bare amorphous HfO2 surface, reaction Hf(NMe2)4 → Hf(NMe2)3* + NMe2* (Hf(NMe2)4 = tetrakis(dimethylamido)hafnium) at a full inhibitor layer of butanethiol (bound by BuSH → C4H9S* + H*; 0.8 per nm²), 1.19 nm² cell by HSE06-D3(BJ)//r2SCAN+rVV10 (remark: not checked against measurements; one patch of a glass that a learned potential made) → E(adsorbed products) − E(separated reactants) -2.49 eV
W(110) (clean surface), isopropoxodimethylaluminium adsorbed on a full inhibitor layer of butanethiol (bound by BuSH → C4H9S* + ½ H2; 6.1 per nm²), less one molecule per cell,, 1.48 nm² cell by transition-state theory on rev-vdW-DF2//r2SCAN+rVV10 (remark: not checked against measurements; the reference layer relaxed to a lower form; with estimated vibrations) → log10(k_des/s⁻¹) for molecular desorption at 150 °C 12.9